Calculated properties

La2N (space group P63mc) by r²SCAN => enthalpy of formation -1.04 eV atom⁻¹
A7 P (space group R-3m) by PBEsol+D3(BJ) => near-Fermi-level density of states (DOS, window half-width ≈ 0.2 eV) 0.188 states/eV per atom, average Fermi velocity 6.427 10⁵ m/s
Ti₂Tl₃ (space group Fdd2) by GGA-PBEsol => near-Fermi-level density of states (DOS, window half-width ≈ 0.2 eV) 0.708 states/eV per atom
Cd2Ga2O5 (space group R3m) by r²SCAN => V/N 12.7 Å³/atom
ZrTi₅AlSb₂ (space group Amm2) by HSE => calculated energy band gap 0.00 eV
LaY2B6 (space group R-3m), +3% biaxial strain in the (0001) plane by mBEEF => V/N 13.2 Å³/atom
NbCu3 (space group I4/mmm) by MACE-MPA-0 (machine-learned potential) => enthalpy of formation 0.11 eV atom⁻¹
BaYGe2 (space group Cmcm) by PET-OMat-S (machine-learned potential) (remark: without LO-TO splitting) => highest optical phonon frequency at Γ 193 cm⁻¹
BaMn2PSb (space group I4mm), spins alternating (100) planes by MVS (remark: doubtful: so small a gap may close between the k-points) => calculated energy band gap 0.08 eV
FeCo₄Pt (space group P6/mmm) by PET-OMat-S (machine-learned potential) => enthalpy of formation -0.02 eV atom⁻¹
Hg3Zn3SSe5 (space group P3m1) by HSEsol => calculated lowest direct band-gap energy E_dir 0.444 eV
MnFeCo2Ni4 (space group Pmm2) by revTPSS => net magnetization 1.49 Bohr magnetons per atom